DFT results

With PBE+D3(BJ), we obtain for SnVS3Se (P3m1, #156) ([11-20]–[1-100] shear strain: +2.4%) a mean distance to the nearest neighbour of 2.478 Å, a shortest distance from Se to its first shell of neighbours of 2.533 Å and a longest distance from Se to its first shell of neighbours of 2.565 Å.
Calculations on Li2NaKSe2 (P4mm, #99) (+2% biaxial (001) strain at constant perpendicular cell length) with GGA-PBE yield a mean distance to the nearest neighbour of 2.836 Å, a shortest distance from Na to its first shell of neighbours of 3.207 Å and a longest distance from Na to its first shell of neighbours of 3.955 Å.
With GGA-PBEsol, we obtain for Cd2SSe (P3m1) (+2.25% biaxial strain in the (11-20) plane, other dimensions held) a mean distance to the nearest neighbour of 2.590 Å, a shortest distance from Cd to its first shell of neighbours of 2.561 Å and a longest distance from Cd to its first shell of neighbours of 2.681 Å.
With GGA-PBEsol, we obtain for PbSi3C2Ge2 (Cm, #8) (+1% biaxial (001) strain at constant perpendicular cell length) a mean distance to the nearest neighbour of 2.106 Å, a shortest distance from Si to its first shell of neighbours of 1.847 Å and a longest distance from Si to its first shell of neighbours of 1.960 Å.
With r²SCAN, we obtain for In2O3 (P3121) (+1% biaxial strain in the (11-20) plane, other dimensions held) a mean distance to the nearest neighbour of 2.143 Å, a shortest distance from O to its first shell of neighbours of 2.127 Å and a longest distance from O to its first shell of neighbours of 2.278 Å.
With GGA-PBE, we obtain for a two-dimensional crystal of MoW2S3Se3 (strained +3% along both in-plane axes) a mean distance to the nearest neighbour of 2.475 Å, a height between the outermost atoms of 3.361 Å, a shortest distance from S to its first shell of neighbours of 2.417 Å and a longest distance from S to its first shell of neighbours of 2.452 Å.
With GGA-PBEsol, we obtain for Sc3NiSi3 (C2/m) (-4.5% biaxial strain in the (001) plane, other dimensions held) a mean distance to the nearest neighbour of 2.429 Å, a shortest distance from Ni to its first shell of neighbours of 2.211 Å and a longest distance from Ni to its first shell of neighbours of 2.364 Å.
Calculations on Ga7P3Sb4 (R3m) (+2% uniaxial strain along [0001], other dimensions held) with GGA-PBEsol yield a mean distance to the nearest neighbour of 2.486 Å, a shortest distance from Sb to its first shell of neighbours of 2.589 Å and a longest distance from Sb to its first shell of neighbours of 2.695 Å.
With GGA-PBEsol, we obtain for SnHg3 (C2/m, #12) (at the lattice parameters of In3Sn) a mean distance to the nearest neighbour of 2.980 Å and a mean distance from the Hg site to its 12 nearest neighbours of 3.357 Å.
With GGA-PBE, we obtain for ZnHg4S5 (R3m, #160) (-2.4% biaxial (10-10) strain at constant perpendicular cell length) a mean distance to the nearest neighbour of 2.475 Å, a shortest distance from S to its first shell of neighbours of 2.315 Å and a longest distance from S to its first shell of neighbours of 2.546 Å.
With GGA-PBE, we obtain for CdMgTe2 (Pmn21, #31) (at the lattice parameters of MgZnTe2) a mean distance to the nearest neighbour of 2.732 Å and a mean distance from the Cd site to its 4 nearest neighbours of 2.777 Å.
Calculations on CoMn2Li2O8 (C2/m, #12) (+2% biaxial (001) strain at constant perpendicular cell length) with GGA-PBEsol (remark: doubtful) yield a mean distance to the nearest neighbour of 1.866 Å, a shortest distance from O to its first shell of neighbours of 1.824 Å and a longest distance from O to its first shell of neighbours of 2.010 Å.
Calculations on Zn5MgSe3Te3 (P3m1, #156) (at the lattice parameters of CdZn5Se3Te3) with GGA-PBEsol yield a mean distance to the nearest neighbour of 2.519 Å and a mean distance from the Mg site to its 4 nearest neighbours of 2.720 Å.
Calculations on WSTe (P-6m2, #187) (uniaxial [1-100] strain of +3%, laterally clamped) with PBE+D3(BJ) yield a mean distance to the nearest neighbour of 2.573 Å, a shortest distance from Te to its first shell of neighbours of 2.700 Å and a longest distance from Te to its first shell of neighbours of 2.714 Å.
With GGA-PBEsol, we obtain for Ni2PtFe (P2/m, #10) (+2.25% biaxial (010) strain at constant perpendicular cell length) a mean distance to the nearest neighbour of 2.525 Å, a shortest distance from Ni to its first shell of neighbours of 2.480 Å and a longest distance from Ni to its first shell of neighbours of 2.716 Å.
With GGA-PBE, we obtain for TaW3 (P2/m, #10) (at the lattice parameters of W3Mo) a mean distance to the nearest neighbour of 2.748 Å and a mean distance from the Ta site to its 8 nearest neighbours of 2.758 Å.